First-principles data

With TASK on r²SCAN geometries, we obtain for heavily Ga-doped diamond (Fd-3m, doping concentration 1.4 × 10²¹ cm⁻³, 0.781% of C lattice sites) (non-SOC calculation, ordered array of neutral impurities, host at its undoped r2SCAN lattice constants) (remark: not checked against measurements; its carriers are neither clearly free nor bound; the valence band edge is ill-defined) a ΔE on doping, lowest split VBM level (minority spin) of -0.616 eV, a minority-spin spectral weight of the lowest level of the split valence band edge of 39 %, a doping-induced shift of the second-lowest level of the split valence band edge (minority spin) of 0.534 eV and a spectral weight of the second-lowest-energy component of the split valence band maximum in the minority-spin channel of 58 %.
With TASK on r²SCAN geometries, we obtain for heavily doped SiGe (F-43m) with 1.56% substitution of Ge by Zn ([Zn] = 3.7×10²⁰ cm⁻³) (periodically doped ordered alloy, neutral impurities, r2SCAN cell parameters from before doping, excluding SOC) (remark: not checked against measurements) a shift of the lowest VBM sublevel (doped − undoped) of -0.441 eV, a weight of the lowest split VBM level in the spectral function of 18 %, a ΔE on doping of the 2nd-lowest split VBM level of 0.191 eV and a spectral weight of the second-lowest VBM-derived level of 81 %.
Calculations on heavily doped SiGe (F-43m) with 1.56% substitution of Ge by Cd ([Cd] = 3.7×10²⁰ cm⁻³) (periodically doped ordered alloy, neutral impurities, r2SCAN cell parameters from before doping, excluding SOC) with r²SCAN (remark: not checked against measurements; its carriers are neither clearly free nor bound; the valence band edge is ill-defined) yield a shift of the lowest VBM sublevel (doped − undoped) of -0.288 eV, a weight of the lowest split VBM level in the spectral function of 37 %, a ΔE on doping of the 2nd-lowest split VBM level of 0.270 eV and a spectral weight of the second-lowest VBM-derived level of 61 %.
Calculations on heavily doped SiGe (F-43m) with 3.12% substitution of Si by Zn ([Zn] = 7.3×10²⁰ cm⁻³) (periodically doped ordered alloy, neutral impurities, r2SCAN cell parameters from before doping, excluding SOC) with TASK on r²SCAN geometries (remark: not checked against measurements) yield a shift of the lowest VBM sublevel (doped − undoped) of -0.719 eV, a weight of the lowest split VBM level in the spectral function of 15 %, a ΔE on doping of the 2nd-lowest split VBM level of 0.281 eV and a spectral weight of the second-lowest VBM-derived level of 84 %.